## Ag₂AuAsS₄ (I-4, no. 82), n-type carriers
HSE06+SOC results
Seebeck coefficient at 600 K and a carrier concentration of 1e+18 cm⁻³: -340 μV/K
Seebeck coefficient at 600 K and a carrier concentration of 1e+19 cm⁻³: -162 μV/K
Seebeck coefficient at 600 K and a carrier concentration of 1e+20 cm⁻³: -57 μV/K